Calculated properties

| formula | case | theory | remark | work function at an adsorbate density of 8.6 nm⁻² [eV] |
|---|---|---|---|---|
| NH-covered Al-terminated Al3Ta(110) | 1.4 nm² cell | rev-vdW-DF2 | the surface itself rearranges; lies above a mixture of thinner and denser layers in rev-vdW-DF2 | 3.28 |